Calculated properties

## amorphous In-Zn oxide (In:Zn = 1:1), O atom (bonded to 2 In and 2 Zn at 1.91 to 2.28 Å), defect-free, quenched sample 2
LAK on r²SCAN geometries results
remark: such values missed their lab check; a learned potential made the glass
C_Q (e²qQ/h) of ¹⁷O: -2.50 MHz

## Si–Si bond cleavage by water in the presence of aqueous F⁻ in the Si model cluster SiH2(SiH3)-SiH3, microsolvated by 3 additional H2O, c(etchant) = 1 mol/L, direct path without an adduct
ωB97M-V/C-PCM//B3LYP-D4 results
remark: this method missed its lab check
Gibbs free energy of association of the separated reactants into the reactant complex at 25 °C: 39.0 kJ mol⁻¹
ΔG(INT) relative to isolated reactants (bond cleaved, new group on central atom, T = 25 °C): 92.3 kJ mol⁻¹
Gibbs free energy change from the isolated reactants to the second transition state (hydrogen transfer) at 25 °C: 96.4 kJ mol⁻¹
free energy of the product complex with respect to the isolated reactants at 25 °C: -38.5 kJ mol⁻¹

## initially unpassivated iridium (111) surface with chlorine adsorbed to an areal density of 3.9 atoms/nm², surface unit cell of 0.76 nm²
r²SCAN+rVV10 results
average Bader charge, before surface modification, on surface Ir atoms that receive 1 added Cl: -0.07 e
post-modification mean Bader charge of surface Ir bound to 1 added Cl: 0.06 e
average backbond length to Ir before the modification for surface Ir bound to 1 of the added Cl (intact backbonds only): 2.699 angstrom
post-modification average Ir–Ir back-bond distance (unbroken bonds) at surface Ir sites with 1 added Cl: 2.705 angstrom

## W-Al compound WAl5 (P6322), (10-11) slab, outer planes as cut: Al/Al/Al/Al at depths of 0.0/0.3/0.7/1.0 Å
r²SCAN+rVV10//rev-vdW-DF2 results
remark: not checked against measurements
surface formation energy (at mid-range chemical potentials): 1.75 J/m2

## V_O in low-density a-InGaZnO4 (5.24 g/cm³), Δμ = 0 relative to ½O2, EF = CBM, sample 1 with 168 atoms
DFT (r2SCAN) results
remark: a learned potential made the glass; not checked against measurements; corrected for the glass's own relaxation
ΔEf(min) + ΔEm(long-range) for charge state +2: 3.74 eV

## Ge-Ge bond oxidation by HO2⁻ in water (Ge cluster model GeF3-GeH3), 1 M etchant, +3 explicit H2O, multi-step oxidation
ωB97M-V/C-PCM//B3LYP-D4 results
remark: this method missed its lab check
Gibbs free energy of association of the separated reactants into the reactant complex at 25 °C: 48.3 kJ mol⁻¹
relative Gibbs energy of intermediate 1 (adduct, 25 °C, separated reactants = 0): -62.3 kJ mol⁻¹
second-intermediate free energy referenced to the free reactants (adduct, 25 °C): -53.1 kJ mol⁻¹
free energy of TS3 with respect to the isolated reactants at 25 °C for Ge–O bond cleavage with 2 hydrogen transfers: -13.9 kJ mol⁻¹
Gibbs free energy change for forming the third intermediate (adduct) from the isolated reactants at 25 °C: -78.4 kJ mol⁻¹
ΔG_IM4 relative to the sum of the isolated reactants (adduct, T = 25 °C): 1.3 kJ mol⁻¹

## the gas-phase dissociative electron attachment e⁻ + InCpMe → InCp⁻ (rearranged) + CH3
PBE0-D3(BJ)//ωB97X-D3(BJ) results
remark: not checked against measurements
thermodynamic threshold energy at 0 K: 0.34 eV

## polar orthorhombic (Pca21) ZrO2 with Sc on 6.25% of the cation sites and compensating vacancies on 1.56% of the O sites, unstressed, one Zr30Sc2O63 SQS, uniform polarization inversion, polar → tetragonal → reversed polar
r²SCAN+rVV10 results
transition-state volume per cation: 33.85 Å3
calculated energy band gap (at the transition state): 4.22 eV

## the gas-phase dissociative ionization e⁻ + IrBr3 → IrBr2 + Br⁺ + 2 e⁻
ωB97M-V//ωB97X-D3(BJ) results
remark: not checked against measurements
thermodynamic threshold energy at 0 K: 13.53 eV

## H2 adsorbed on Mo(321)
rev-vdW-DF2 results
remark: this method missed its lab check on binding energies
harmonic Gibbs free energy of adsorption at 10 Pa and 200 °C: 0.52 eV
harmonic Gibbs free energy of adsorption at 10 Pa and 300 °C: 0.71 eV
harmonic Gibbs free energy of adsorption at 10 Pa and 400 °C: 0.91 eV

## wurtzite GaN (P63mc), Na on Ga's site, charge 0, spin 1, about Cs symmetry, nucleus: Ga with 4 N at 1.93 to 1.96 Å, 1.96 Å from the atom with the most spin, mean of 2 alike
hybrid DFT (HSE06) results
e²qQ/h for ⁶⁹Ga: 16.3 MHz
η_EFG: 0.17
Voronoi spin population of the atom: -0.004 electrons
s contribution to the site's PAW-sphere spin magnetisation: -0.005 electrons
local p-channel spin population (PAW-sphere projection): -0.011 electrons
d-projected spin magnetization within the atom's PAW sphere: 0.010 electrons

## an O vacancy holding one H in amorphous Ga-Zn oxide (Ga:Zn = 2:1), charge +1, with H bonded to Ga at 1.69 Å, Ga at 1.81 Å, and 2.74 Å from the nearest O
DFT (r2SCAN) results
remark: a learned potential made the glass; this method's wavenumbers just missed their lab check
top harmonic frequency among the H vibrations: 1594 1/cm
net Bader charge of H: -0.46 e

## isolated HfO2(110) slab of 5 cation layers cleaved from the bulk polar orthorhombic Pmn21 phase, hkl for a 3.4 × 5.1 × 3.8 Å cell, adsorbate-free, in-plane cell optimized, areas quoted as cleaved
r²SCAN+rVV10 results
remark: not checked against measurements; the film left that phase as it relaxed, and what it became depends on the search
mean effective coordination number CN_eff for cation plane 1 from the top surface and its counterpart from the bottom surface: 6.6
mean effective coordination number CN_eff for cation plane 2 from the top surface and its counterpart from the bottom surface: 7.2
mean effective coordination number CN_eff for cation plane 3 from the top surface and its counterpart from the bottom surface: 6.9

## gas-phase reaction Ru(MeCp)2 → Ru(cyclo[C(CH2)CHCHCHCH])(MeCp) + H
r²SCAN+rVV10//PBE0-D3(BJ) results
remark: not checked against measurements
reaction enthalpy ΔrH at T = 298 K: 359.7 kJ mol⁻¹

## bare (110) face of tungsten, reaction Ta(NtBu)(NMe2)3 → Ta(NtBu)(NMe2)2* + NMe2* (Ta(NtBu)(NMe2)3 = (tert-butylimido)tris(dimethylamido)tantalum) at a full inhibitor layer of aniline (bound by aniline → C6H6N* + ½ H2; 2.0 per nm²), less one molecule per cell,, in-plane cell area 1.48 nm², pressure of the gas 10 Pa
transition-state theory on r²SCAN+rVV10 results
remark: not checked against measurements; an unconfirmed saddle; with estimated vibrations
activation energy for reaction out of the adsorbed state from the Arrhenius equation at 250 °C: 0.21 eV
log10 of the forward prefactor in s⁻¹ at 250 °C, with the adsorbed state as the initial state: 13.1
log10[k(250 °C)/s⁻¹] for the adsorbed precursor state reacting: 11.1
log kb (base 10, backward reaction, s⁻¹) at 250 °C: 11.8
log10 of the site-normalized forward reaction rate in s⁻¹ at 250 °C, treating the reaction as irreversible: 4.1

## bare (0001) face of ruthenium, reaction RuO4 → RuO3* + O* at a full inhibitor layer of hexanethiol (bound by HexSH → C6H13S* + ½ H2; 5.7 per nm²), 1.57 nm² surface unit cell
r²SCAN+rVV10 results
remark: not checked against measurements; other bonds change too; the inhibitors move aside, over an unknown barrier
reaction energy to the adsorbed products, relative to the separated reactants: -3.62 eV

## 3C-carborundum, Hf_Si defect, charge state 0, 1×10²⁰ defects per cm³
r²SCAN + T-matrix and Boltzmann transport results
remark: this method missed its lab check
lattice thermal conductivity reduction at room temperature: 66 %
defect contribution to the thermal resistivity at room temperature: 3.9 m K/kW

## methylated a-SiO2 representing SiOCH, with surface densities of 2.8 nm⁻² for Si-CH3 and 1.4 nm⁻² for OH, reaction [C2H3O2]* + Ru(dmpd)2 → dmpd* + [C2H3O2]Ru(dmpd) (Ru(dmpd)2 = bis(2,4-dimethylpentadienyl)ruthenium) at a full inhibitor layer of acetic acid (bound by AcOH + OH* → C2H3O2* + H2O; 0.7 per nm²), 1.45 nm² surface unit cell
optB88-vdW//r²SCAN+rVV10 results
remark: not checked against measurements; one patch of a glass that a learned potential made; the by-product is still bonded; the slab may have a lower form
reaction energy to the intermediate prior to byproduct loss, referenced to infinitely separated reactants: 0.78 eV

## rhombohedral lithium metaniobate (R3c), Ru_i defect, each chemical potential set to the energy per atom of the pure element
hybrid DFT (HSE06) results
remark: a lower state may be missing; the guest may have taken a host atom's site; a hybrid suits this metal reservoir poorly; not checked against measurements
formation energy for EF in the middle of the band gap: 0.22 eV
energetically most favorable charge state, Fermi level halfway between VBM and CBM: 4 e
defect formation energy ΔHD,q (q = +4, EF = EV): -10.24 eV
defect formation energy ΔHD,q (q = +3, EF = EV): -7.56 eV
defect formation energy ΔHD,q (q = +2, EF = EV): -4.61 eV
defect formation energy ΔHD,q (q = +1, EF = EV): -0.25 eV

## FSG dielectric (SiOF) with [F] = 7 at.% (Si36F8O68), one Xe atom, energetically preferred site in one glass model, centered 3.3 Å from the nearest atom of the unperturbed network, closest approach Xe–F at 3.36 Å, guest at rest
r²SCAN+rVV10 results
remark: the glass is a bond-switching model
q_Bader(Xe): 0.04 e
maximum displacement magnitude among the glass matrix atoms: 0.12 angstrom
E_strain (glass): 0.01 eV

## Mo(NH)(OH)Cl2* decomposition to Mo(NH)(OH)Cl* + Cl* over Mo/N-terminated β-Mo2N(001)
harmonic transition-state theory on r²SCAN+rVV10//rev-vdW-DF2 results
remark: the same calculation in rev-vdW-DF2 missed its lab check on barriers; the program warned about an electronic state
log10 of the forward rate coefficient in s⁻¹ at 200 °C: 5.4
log10 of the forward rate coefficient in s⁻¹ at 300 °C: 6.8
log10 of the forward rate coefficient in s⁻¹ at 400 °C: 7.7
log10 kb (s⁻¹ per site, unit coverages) at 300 °C: 7.1

## dissociation of adsorbed SiIOC(CH3)(CHC(CH3)(O)) into adsorbed SiOC(CH3)(CHC(CH3)(O)) and an adsorbed I atom on the Ni/Si-terminated (111) surface of NiSi
optB88-vdW//rev-vdW-DF2 results
remark: the same calculation in rev-vdW-DF2 missed its lab check
activation energy from the adsorbed reactant: 0.51 eV

## rutile TiO2, (110) film at -0.5% biaxial strain, space group Cmmm
DFT (LDA) results
remark: not checked against measurements
elastic strain energy relative to the stress-free state: 3.0 meV per formula unit
mean in-plane stress (positive for tension): -3.3 GPa

## amorphous Ta2O5 with 4.7 OH per nm², reaction MoCl5 → MoCl4* + Cl* at a full inhibitor layer of aniline (bound by aniline + OH* → C6H6N* + H2O; 3.9 per nm²), less one molecule per cell,, 1.27 nm² cell
r²SCAN+rVV10 results
remark: not checked against measurements; an unconfirmed saddle; one patch of a glass that a learned potential made; the slab has a lower form
transition-state energy relative to the separated reactants: -0.42 eV